{"formula": "W₈CoPtSi₂", "sg": "P422, no. 89", "xc": "SevenNet-0 (machine-learned potential)", "remark": "without LO-TO splitting", "highest optical phonon frequency at Γ [1/cm]": 439}
{"formula": "Pb₂TiSnO₆", "sg": "P4/mmm, no. 123", "xc": "DFT-PBE", "remark": "without LO-TO splitting", "highest optical phonon frequency at Γ [1/cm]": 739}
{"formula": "TiHfC₂", "sg": "P6₃mc, no. 186", "xc": "PET-MAD-S 1.6 (machine-learned potential)", "remark": "without LO-TO splitting", "highest optical phonon frequency at Γ [1/cm]": 688}
{"formula": "Na₃BiO₄", "sg": "Cmmm, no. 65", "xc": "DFT-PBE", "remark": "doubtful: the result may have an error that comes from the set-up or the analysis; without LO-TO splitting", "highest optical phonon frequency at Γ [1/cm]": 527}
{"formula": "CdZnO₂", "sg": "R3m, no. 160", "case": "in the MgZnO₂ lattice", "xc": "DFT-PBEsol", "remark": "without LO-TO splitting", "highest optical phonon frequency at Γ [1/cm]": 662}
{"formula": "Cs2LiIrC6N6", "sg": "Fm-3m", "xc": "DFT-PBEsol", "remark": "without LO-TO splitting", "highest optical phonon frequency at Γ [1/cm]": 2224}
{"formula": "GdAgOSe", "sg": "I4₁md, no. 109", "xc": "SevenNet-l3i5 (machine-learned potential)", "remark": "without LO-TO splitting", "highest optical phonon frequency at Γ [1/cm]": 469}
{"formula": "W₂NbGeSi₅", "sg": "Cm, no. 8", "xc": "MACE-MPA-0 (machine-learned potential)", "remark": "without LO-TO splitting", "highest optical phonon frequency at Γ [1/cm]": 376}